Calculated properties

HSE06+MBD (on r2SCAN+rVV10's structures) run on F20O4SiTe4 (space group I-4), scheme: MBD, parts: molecules finished: HSE06+MBD lattice energy = 58.6 kJ/mol